Simulation summary

formula	symmetry	system	method	ionization energy [eV]
Sc2In3AlN6	-	(010) surface slab, around 10 Å in thickness, indices relative to the ordered structure's axes	PBEsol	4.00
(11-20) ordered GaAs0.5Sb0.5 surface	#156	film thickness 4.2 Å	PBE	5.27